Simulation summary

Calculations on Zr replacing Mg (site 1 of 2) in trigonal Mg2SiO4 (P-3m1) (site fraction 1/8) with MACE-MPA-0 (machine-learned potential) yield a substitution energy of 1.2 eV. Calculations on Br replacing Te (site 3 of 3) in trigonal Zr5Te6 (P-3m1) (site fraction 1/18) with DFT (LDA) (remark: doubtful: it includes the strain energy of another functional's geometry) yield a substitution energy of -0.1 eV. Calculations on Ti replacing Sc (next to 2 As, 3 Sb and 1 Te) in monoclinic Sc4Sb2AsTe (P2/m) (site fraction 1/16) with DFT-HSE06 (remark: doubtful: it includes the strain energy of another functional's geometry) yield a substitution energy of 1.4 eV. Calculations on Hg substituting for Al in Pt7Al (Fm-3m) (1 in 4) with r²SCAN+SOC yield a substitution energy of 2.3 eV. Calculations on Cd replacing Bi in monoclinic ScBi2AlO6 (P2_1/c) (site fraction 1/8) with DFT-HSE06 (remark: doubtful: it includes the strain energy of another functional's geometry) yield a substitution energy of 1.3 eV. With DFT-HSE06, we obtain for Ag replacing Ni in cubic Y12Ni6Sn (Im-3) (site fraction 1/12) (remark: doubtful: it includes the strain energy of another functional's geometry) a substitution energy of 0.5 eV. Calculations on Br replacing Te in cubic Ir2AuTe4 (Fd-3m) (site fraction 1/32) with DFT-PBEsol yield a substitution energy of 0.5 eV. Calculations on S replacing Bi in tetragonal InBi (P4/nmm) (site fraction 1/16) with DFT (LDA) (remark: doubtful: it includes the strain energy of another functional's geometry) yield a substitution energy of -0.7 eV. Calculations on W replacing Mo in trigonal MoP (P3m1) (site fraction 1/18) with PET-MAD-S 1.6 (machine-learned potential) yield a substitution energy of 0.6 eV. With DFT-HSE06, we obtain for Li substituting for Au (next to 12 Pd) in Pd8Au3 (C2/m) (1 in 9) (remark: doubtful: the cells may differ in a second way, such as a distortion that only some of them made, so their differences needn't come from the stated change) a substitution energy of -1.1 eV. With r²SCAN+rVV10, we obtain for Pt replacing Cu in CuAu-ordered CuInS2 (P-4m2) (site fraction 1/8) a substitution energy of 1.5 eV. Calculations on Sn replacing Sb (3-fold site) in monoclinic BaSb3 (C2/m) (site fraction 1/24) with PET-MAD-S 1.6 (machine-learned potential) yield a substitution energy of 0.1 eV. With PET-OMat-S (machine-learned potential), we obtain for Pt replacing Au in hexagonal Zr4AuSnC2 (P-6m2) (site fraction 1/4) a substitution energy of -0.4 eV. With r²SCAN+SOC, we obtain for Pd replacing Cu in orthorhombic Ba2CuO3 (Immm) (site fraction 1/5) (remark: doubtful: it includes the strain energy of another functional's geometry) a substitution energy of -0.3 eV. Calculations on K substituting for Sr in Sr2Pt3Ga4Sn (P-4m2) (1 in 8) with DFT-PBEsol (remark: doubtful) yield a substitution energy of 1.8 eV. Calculations on Ge replacing Al in tetragonal MgInAlSe4 (I-4) (site fraction 1/8) with DFT-r2SCAN yield a substitution energy of 2.9 eV. Calculations on I replacing Br in rhombohedral RbBrCl2 (R-3m) (site fraction 1/12) with SevenNet-0 (machine-learned potential) yield a substitution energy of -0.1 eV. Calculations on Pd replacing Co in orthorhombic Fe5CoPt4 (Pmmm) (site fraction 1/4) with DFT-PBEsol yield a substitution energy of -0.3 eV. Calculations on Se replacing Ta in wolframite-type ScTaO4 (site fraction 1/4) with DFT (LDA) (remark: doubtful: it includes the strain energy of another functional's geometry) yield a substitution energy of 9.3 eV. Calculations on Ge substituting for P (site 4 of 4) in InGa6P7 (P1) (1 in 21) with DFT (LDA) (remark: doubtful: it includes the strain energy of another functional's geometry) yield a substitution energy of 1.6 eV. Calculations on As replacing P in orthorhombic Ba5SbP2 (Fmmm) (site fraction 1/8) with r²SCAN+SOC (remark: doubtful: it includes the strain energy of another functional's geometry) yield a substitution energy of -0.2 eV. With DFT-PBEsol, we obtain for Pb replacing Al (8-fold site) in rhombohedral HfNi4Al3 (R-3m) (site fraction 1/12) a substitution energy of 2.5 eV. With PET-OMat-S (machine-learned potential), we obtain for Pt substituting for Co in Fe3CoP4 (Pm) (1 in 4) a substitution energy of 0.9 eV. With mBEEF, we obtain for In replacing Sc in tetragonal ScSnTe (P4/nmm) (site fraction 1/8) (remark: doubtful: it includes the strain energy of another functional's geometry) a substitution energy of 3.1 eV. Calculations on Ag replacing As (6-fold site) in alpha-As2Te3 (site fraction 1/12) with optB88-vdW (remark: doubtful: it includes the strain energy of another functional's geometry) yield a substitution energy of 0.5 eV. With r²SCAN+SOC, we obtain for Ba replacing La in trigonal LaPt2B (P3_212) (site fraction 1/9) (remark: doubtful: it includes the strain energy of another functional's geometry) a substitution energy of 1.5 eV. With DFT-HSE06, we obtain for Pb replacing Sb in cubic Nb3Sb2Te5 (I-43m) (site fraction 1/8) (remark: doubtful: it includes the strain energy of another functional's geometry) a substitution energy of 1.3 eV. With DFT-PBEsol, we obtain for As replacing Fe in L21 Co2FeSi (site fraction 1/8) a substitution energy of 1.3 eV. Calculations on S substituting for P in Mg2Sn2PAs3 (C2) (1 in 4) with DFT (LDA) (remark: doubtful: it includes the strain energy of another functional's geometry) yield a substitution energy of -0.4 eV. With MACE-MPA-0 (machine-learned potential), we obtain for Au replacing Nb in monoclinic GdNbO4 (C2/c) (site fraction 1/4) a substitution energy of 11.5 eV. Calculations on Hg replacing Na in tetragonal NaBe4As3 (P4/mmm) (site fraction 1/8) with r²SCAN+D3(BJ)-ATM yield a substitution energy of 2.3 eV. Calculations on Te substituting for Sb in Cs2AuSb (Cmcm) (1 in 8) with DFT-HSE06 (remark: doubtful: it includes the strain energy of another functional's geometry) yield a substitution energy of 0.1 eV.